First-principles data

With r²SCAN, we obtain for Ca2Ag2Ga in Immm, No. 71 a gallium electric field gradient (Vzz) of 2.35 ×10²¹ V/m², a (Vxx − Vyy)/Vzz at the Ga site of 0.27, a magnitude of the Ga quadrupole coupling constant of 9.72 MHz and a highest NQR transition frequency for Ga of 4.92 MHz. Calculations on Sc2V4Zn3C3 in C2/c, No. 15 with r²SCAN yield a scandium electric field gradient (Vzz) of 3.11 ×10²¹ V/m², a (Vxx − Vyy)/Vzz at the Sc site of 0.27, a magnitude of the Sc quadrupole coupling constant of 16.5 MHz and a highest NQR transition frequency for Sc of 3.52 MHz. With r²SCAN, we obtain for NaAgCdF4 in Imma, No. 74 a sodium electric field gradient (Vzz) of 0.82 ×10²¹ V/m², a (Vxx − Vyy)/Vzz at the Na site of 0.40, a magnitude of the Na quadrupole coupling constant of 2.05 MHz, a highest NQR transition frequency for Na of 1.05 MHz, a silver electric field gradient (Vzz) of -3.94 ×10²¹ V/m² and a (Vxx − Vyy)/Vzz at the Ag site of 0.95. With r²SCAN+rVV10, we obtain for C18H16CoN14O2 in P-1, No. 2 a cobalt electric field gradient (Vzz) of -12.6 ×10²¹ V/m², a (Vxx − Vyy)/Vzz at the Co site of 0.93, a magnitude of the Co quadrupole coupling constant of 128 MHz, a highest NQR transition frequency for Co of 24.8 MHz, an oxygen electric field gradient (Vzz) of -13.8 ×10²¹ V/m² and a (Vxx − Vyy)/Vzz at the O site of 0.74.